DFT results

Crystal  Space group  Method  Result
Cs2SiO2F2  Pnma  r2SCAN  shear elastic modulus 9 GPa; E-modulus 25 GPa
PtAu4(110)  I4/m  r2SCAN  vacuum work function 5.13 eV
Li2HgGeTe4  I-42m  r2SCAN  mean atomic volume 31.2 Å3/atom
CrTaO4  P2/c  r2SCAN+U  net magnetization 0.00 μB/atom